Simulation summary

When a (110)-oriented B1 PbTe surface (film 11.6 angstroms in thickness) is calculated with revPBE (remark: doubtful: it includes the strain energy of another functional's geometry), the surface energy is 0.26 J/m2.
When orthorhombic Al2B4NP5 [C222] is calculated with MACE-MPA-0 (machine-learned potential), the bulk modulus is 119 GPa.